Simulation summary

- zero-bias junction of FE HfO2(001) (Pca2_1) with Ti-terminated TiN(111) on both sides, 8 cation planes thick, rock-salt TiN strained to fit the film, abrupt single-domain model, polarization counted from cubic fluorite, with 1/2 O removed and 1/2 F added for each outermost cation at its top interface, polarized toward the top interface, at the interface that the polarization points toward: r2SCAN+rVV10 (remark: not checked against measurements) areal density of contacts between hafnium in the film and titanium in the electrode 29.3 per nm², minimum d(Hf–Ti) across the interface (film Hf, electrode Ti) 2.82 Å, average Hf(film)–Ti(electrode) contact distance 3.33 Å